Computed values

formula; experiment; method; formation energy [eV/atom]
thorite (thorium silicate); formation enthalpy = -2117.5 kJ/mol (thorite, 298.15 K); MS1; -3.45